We ran DFT-r2SCAN on TiMoCN (space group P4mm, tetragonal) and found that its density of states within about 0.2 eV of the Fermi energy is 0.538 states/eV per atom.
We ran optB86b-vdW on VCu (space group P4/mmm, tetragonal) (remark: doubtful) and found that its density of states within about 0.2 eV of the Fermi energy is 1.086 states/eV per atom.
When LaPdZn2Si (space group I4mm, tetragonal) is calculated with r²SCAN+SOC, the density of states within about 0.2 eV of the Fermi energy is 0.373 states/eV per atom.
We ran DFT-r2SCAN on Ga2AlNSb2 (space group Imm2) and found that its density of states within about 0.2 eV of the Fermi energy is 0.108 states/eV per atom.
When Cr7Ir (space group I4/mmm) is calculated with DFT (LDA) (remark: doubtful: the run may have ended in a false, metastable or unconverged electronic or spin state), the density of states within about 0.2 eV of the Fermi energy is 1.418 states/eV per atom and the largest atomic spin magnetic moment is 0.001 Bohr magnetons.
When TiNbO4 (space group I-4m2) (+2% uniaxial strain along [001], other dimensions held) is calculated with DFT-r2SCAN, the density of states within about 0.2 eV of the Fermi energy is 0.404 states/eV per atom, the spin polarisation near the Fermi level is 77.20 %, the largest atomic spin magnetic moment is 0.457 Bohr magnetons, the E_strain is 3.049 meV per atom and the uniaxial stress (tension positive) is 3.740 GPa.
We ran DFT-PBEsol on HfZr2N (space group C2, monoclinic) (+1% axial strain in the [100] direction) and found that its density of states within about 0.2 eV of the Fermi energy is 0.602 states/eV per atom, its E_strain is 0.951 meV per atom and its uniaxial stress (tension positive) is 1.730 GPa.
When Mo3Ru (space group P4/mmm, tetragonal) is calculated with OFR2, the density of states within about 0.2 eV of the Fermi energy is 1.172 states/eV per atom and the ⟨v_F⟩ is 3.523 10⁵ m/s.
When gamma-CuTi-type TiAg is calculated with r²SCAN+D3(BJ)-ATM (remark: doubtful), the density of states within about 0.2 eV of the Fermi energy is 0.495 states/eV per atom and the ⟨v_F⟩ is 2.732 10⁵ m/s.
We ran DFT-PBEsol on AlPbP (space group P3m1, trigonal) and found that its density of states within about 0.2 eV of the Fermi energy is 0.428 states/eV per atom.
When BaPtGa2 (space group R-3m) is calculated with DFT-r2SCAN, the density of states within about 0.2 eV of the Fermi energy is 0.751 states/eV per atom, the ⟨v_F⟩ is 4.644 10⁵ m/s, the directionally averaged bare plasma frequency is 4.882 eV, the in-plane Drude plasma frequency is 5.673 eV, the Drude ħω_p (c-axis component) is 2.672 eV and the direction-averaged ρλ is 12.26 10⁻¹⁶ Ω m².
We ran r²SCAN+SOC on InZrTe (space group P4/nmm, tetragonal) and found that its density of states within about 0.2 eV of the Fermi energy is 0.652 states/eV per atom.
When YOs2P2 (space group I4/mmm, tetragonal) is calculated with optB88-vdW, the density of states within about 0.2 eV of the Fermi energy is 0.331 states/eV per atom.
When In3SbSe2 (space group I4/mmm) (+2.4% uniaxial strain along [110], other dimensions held) is calculated with DFT-r2SCAN, the density of states within about 0.2 eV of the Fermi energy is 0.298 states/eV per atom, the E_strain is 3.967 meV per atom and the uniaxial stress (tension positive) is 1.921 GPa.
When Ti4TaV3Mn2 (space group Amm2, orthorhombic) (uniaxially strained by +3% along [100], zero transverse strain) is calculated with r²SCAN+SOC, the density of states within about 0.2 eV of the Fermi energy is 1.243 states/eV per atom, the E_strain is 9.653 meV per atom and the uniaxial stress (tension positive) is 6.850 GPa.
We ran DFT-HSE06 on titanium monoarsenide (TiAs) (space group P-6m2, hexagonal) ((0001)-plane biaxial strain: -3%) and found that its density of states within about 0.2 eV of the Fermi energy is 0.205 states/eV per atom, its spin polarisation near the Fermi level is 10.76 %, its largest atomic spin magnetic moment is 0.681 Bohr magnetons, its E_strain is 20.88 meV per atom and its direction-averaged in-plane stress σ_ip (positive for tension) is -6.754 GPa.